DFT results

- tetragonal NiLaSrO4 (space group I4mm), (100) surface, 7.6 Å film: PBEsol+DMFT largest lasting moment of a d shell in the paramagnet 1.161 μB, largest instantaneous moment of a d shell 1.510 μB
- tetragonal InCrHf2 (space group P4/mmm): PBEsol+DMFT largest lasting moment of a d shell in the paramagnet 0.295 μB, largest instantaneous moment of a d shell 1.876 μB, mass enhancement of the quasiparticles 1.194
- cubic AlMoWTi (space group F-43m), (110) surface, 4.4 Å film: PBEsol+DMFT largest lasting moment of a d shell in the paramagnet 0.127 μB, largest instantaneous moment of a d shell 1.740 μB, mass enhancement of the quasiparticles 1.077
- CuAl2-type iron digermanide: PBEsol+DMFT largest lasting moment of a d shell in the paramagnet 0.915 μB, largest instantaneous moment of a d shell 1.891 μB, mass enhancement of the quasiparticles 2.558